First-principles data

Y3O4Cl in P4/mmm | MACE-MPA-0 (machine-learned potential) (remark: without LO-TO splitting) | top optical phonon 539 cm-1